Calculated properties

Formula & Space group & Case & Theory & Remark & Result \\
\hline
Al₃Ni₅ & P3m1 & - & PBEsol+DMFT & - & largest screened d-shell local moment in the paramagnetic phase 0.380 μB; max. d-shell μ_inst 1.040 μB; quasiparticle mass enhancement 2.143 \\
FeO₂Br & C2/m & - & PBEsol+DMFT & - & largest screened d-shell local moment in the paramagnetic phase 4.771 μB; max. d-shell μ_inst 4.793 μB \\
CrW₂Se₄Te₂ & P3m1 & under 2 GPa & PBEsol+DMFT & - & largest screened d-shell local moment in the paramagnetic phase 0.213 μB; max. d-shell μ_inst 2.110 μB \\
Ni2BiSbO8 & Immm & on the lattice of Fe2BiSbO8 & PBEsol+DMFT & - & largest screened d-shell local moment in the paramagnetic phase 0.669 μB; max. d-shell μ_inst 1.373 μB; quasiparticle mass enhancement 2.339 \\
gamma-manganous sulfide & P6₃mc & under 0.5 GPa & PBEsol+DMFT & not the ground state & largest screened d-shell local moment in the paramagnetic phase 4.444 μB; max. d-shell μ_inst 4.494 μB \\
NbHf₂CrN₄ & I4̄m2 & - & PBEsol+DMFT & - & largest screened d-shell local moment in the paramagnetic phase 2.997 μB; max. d-shell μ_inst 3.259 μB \\
AgTi₂ & I4/mmm & +1.5% uniaxial deformation along [100], cell otherwise fixed & PBEsol+DMFT & - & largest screened d-shell local moment in the paramagnetic phase 0.109 μB; max. d-shell μ_inst 1.681 μB; quasiparticle mass enhancement 1.175 \\
titanium (Ti) & Pm3̄n & - & PBEsol+DMFT & - & largest screened d-shell local moment in the paramagnetic phase 0.453 μB; max. d-shell μ_inst 1.722 μB; quasiparticle mass enhancement 1.349 \\
nickel orthogermanate (Ni₂GeO₄) & Fd3̄m & under 2.5 GPa & PBEsol+DMFT & - & largest screened d-shell local moment in the paramagnetic phase 1.871 μB; max. d-shell μ_inst 1.905 μB \\
ZnCu₂Ni₂ & R3̄m & - & PBEsol+DMFT & - & largest screened d-shell local moment in the paramagnetic phase 0.290 μB; max. d-shell μ_inst 1.034 μB; quasiparticle mass enhancement 2.111 \\
Pb₂Fe₅Ge & I4/mmm & - & PBEsol+DMFT & - & largest screened d-shell local moment in the paramagnetic phase 2.471 μB; max. d-shell μ_inst 2.678 μB; quasiparticle mass enhancement 3.116 \\
RuGaCl6 & R-3 & +3% biaxial strain in the (0001) plane, other dimensions held & PBEsol+DMFT & - & largest screened d-shell local moment in the paramagnetic phase 0.913 μB; max. d-shell μ_inst 1.473 μB \\
Ga₄Mn₄WCr₃Mo₄ & P4̄3m & - & PBEsol+DMFT & - & largest screened d-shell local moment in the paramagnetic phase 1.280 μB; max. d-shell μ_inst 2.352 μB; quasiparticle mass enhancement 2.161 \\
TaCo2Al & Fm-3m & - & PBEsol+DMFT & - & largest screened d-shell local moment in the paramagnetic phase 0.482 μB; max. d-shell μ_inst 1.450 μB; quasiparticle mass enhancement 1.860 \\
AlZnCo₄Ti₂ & P4/mmm & - & PBEsol+DMFT & - & largest screened d-shell local moment in the paramagnetic phase 0.148 μB; max. d-shell μ_inst 1.620 μB; quasiparticle mass enhancement 1.335 \\
NiPbC₂O₆ & R3̄m & under 2.5 GPa & PBEsol+DMFT & - & largest screened d-shell local moment in the paramagnetic phase 1.859 μB; max. d-shell μ_inst 1.897 μB \\